Computed values

r2SCAN+rVV10 predicts that an individual Co adatom at the Cu(111) B-step with triangular microfacets has a distance to the nearest Cu atom (at the step's foot) of 2.37 Å, a Bader charge (at the step's foot) of 0.20 e and a magnitude of its Hirshfeld spin moment (at the step's foot) of 2.07 μB.
HSE06 ΔSCF on r2SCAN geometries predicts that an In_Zn center in indium gallium zinc oxide InGaZnO4 in P2/m (Ga and Zn ordered in rows, charge +1, atom: O with 2 Ga at 1.94 to 1.95 Å, 1 Zn at 2.07 Å and 1 In at 2.25 Å, 2.2 Å from the defect) (remark: such values missed their lab check) has a core-level O 1s binding-energy shift (relative to the same site in the perfect crystal) of 0.84 eV and a core-level O 1s binding-energy shift (relative to the mean over O's sites in the perfect crystal) of 1.11 eV.
r2SCAN-D4/SMD//B3LYP-D4 gives the aqueous cleavage of the Si-N bond of Si(OH)3-NHSiH3 (a cluster model of silicon nitride) by water (helped by acetic acid) (3 further explicit waters, etchant at 1 mol/L, associative path) (remark: this method missed its lab check; in ωB97M-V/SMD it lies below a neighboring minimum, so is no barrier from that side) a Gibbs energy of the second transition state relative to the separated reactants (H transfer, 25 °C) of 9.8 kJ/mol.
HISS predicts that a substitutional nitrogen impurity (N_O) in amorphous In-Ga-Zn-O of composition In:Ga:Zn = 5:1:6 (on a host O site, original nearest neighbours Zn (2.02 Å), Zn (2.03 Å), In (2.17 Å) and In (2.19 Å)) (remark: a learned potential made the glass; not checked against measurements, and a related check on crystals missed; one site in one model) has a reaction energy of filling the O vacancy (negative if favourable) (from ½N2, charge 0 when empty and -1 when filled, Fermi level at the conduction band minimum) of 0.14 eV and a reaction energy of filling the O vacancy (negative if favourable) (from ½N2, charge +2 when empty and -1 when filled, Fermi level at the conduction band minimum) of 0.30 eV.
rev-vdW-DF2 gives the reaction RuOF4* → RuF4* + O* on Ru(0001) (remark: the saddle has no imaginary mode on a rigid slab) a Ru-O distance in the transition state (breaking bond) of 2.46 Å, a net Bader charge on the adsorbate in the transition state of -1.80 e and a zero-point correction to the forward barrier of -0.02 eV.
a collision-limit estimate on PBE0-D3(BJ) gives the gas-phase reaction TeFCl → TeCl + F (remark: not checked against measurements; spin-orbit coupling is treated only roughly) a log10 of an upper bound on the high-pressure rate constant in s⁻¹ (200 °C) of -21.0, a log10 of an upper bound on the high-pressure rate constant in s⁻¹ (300 °C) of -14.6 and a log10 of an upper bound on the high-pressure rate constant in s⁻¹ (400 °C) of -10.0.
PBEsol ΔSCF on r2SCAN+rVV10 geometries predicts that a Cl atom (in Cl5W; bonded to W) of reacted WCl6 (split into Cl5W (on Rh) and Cl (on Rh)) on bare Rh(111) surface (surface coverage 1.01 nm⁻²) (remark: not checked against measurements; other products may be lower; a charge-transfer final state, so the main line may lie higher) has a core-level Cl 2p3/2 binding-energy shift (relative to Cl bonded to W in gaseous WCl6, after adding the adsorbate-free surface's work function) of -2.62 eV.
ωB97M-V/SMD//B3LYP-D4 with no outer waters gives the change from [VO2Cl(H2O)3] (distorted octahedron, spin multiplicity 1) to [VO2Cl(H2O)2] (trigonal bipyramid, spin multiplicity 1) in aqueous medium (any H2O consumed or released counted as liquid water) (remark: not checked against measurements) a standard Gibbs energy change at 25 °C of 2.9 kJ/mol.
ωB97M-V/SMD//B3LYP-D4 predicts that the first transition state in the aqueous cleavage of the P-O bond of PO(OH)2-OPO(OH)2 (a cluster model of phosphosilicate glass) by HF (3 further explicit waters, etchant at 1 mol/L, associative path; at this point: P-F forms and H transfer) has a P-O Wiberg bond order (bond to the leaving group) of 0.63, an intrinsic atomic orbital charge on the central P of 2.25 e, an intrinsic atomic orbital charge on the leaving O of -0.94 e and a P-F Wiberg bond order (forming bond) of 0.23.
rev-vdW-DF2 gives the reaction SiCl2F2* → SiClF2* + Cl* on Ni-terminated δ-Ni2Si(100) (axes b < a < c) (remark: this method missed its lab check) an activation barrier from the adsorbed reactant of 0.27 eV and an energy of the transition state relative to the gas-phase reactant of -0.48 eV.
r2SCAN+rVV10 predicts that a slab model of the orthorhombic Pca21 ZrO2 (011) surface (free-standing, 4 cation layers) (3 adsorbed H2O per face in a 38 Å² cell, negative face given 1 H⁺ taken from the positive face, polar direction c) (remark: not checked against measurements) has a polar displacement in the film's middle as a share of the bulk's (along the bulk's direction) of 106 %, a polar displacement of the cations relative to the anions in the film's middle (in-plane magnitude) of 0.219 Å and a polar displacement of the cations relative to the anions in the film's middle (toward the positive face) of 0.220 Å.
DFT (LDA) gives zinc blende GaN doped with 12.5% B on the cation sites (stress-free, Ga42B6N48 SQS supercell, one configuration) (remark: the same calculation in HSE06 missed its lab check) a computed band gap (counting any defect levels) of 2.32 eV.